Crystal; System; Method; Remark; Kinetic energy of the H2O along the normal (at 143.8 fs) [eV]
OH-terminated a-SiO2, reconstructed, then dosed with HF at 4.1 nm⁻²; recoil ejection of H2O from the surface, kick along the outward normal to the group H2O as a whole, which has no covalent bonds to the surface and whose H is outermost, 1.45 nm² cell at 0 K, one trajectory after a recoil of 1.048 eV; r2SCAN molecular dynamics; "may be off, as the trajectory didn't conserve energy well; a learned potential made the glass"; 0.30